{"formula": "zincblende cadmium sulphide", "case": "lead substituting for cadmium (Pb_Cd)", "xc": "DD-RSH-CAM", "d_min(Pb–S), q = +2 [Å]": 2.50, "Pb off-site displacement, q = +2 [Å]": 0.01, "d_min(Pb–S), q = +1 [Å]": 2.65, "Pb off-site displacement, q = +1 [Å]": 0.02}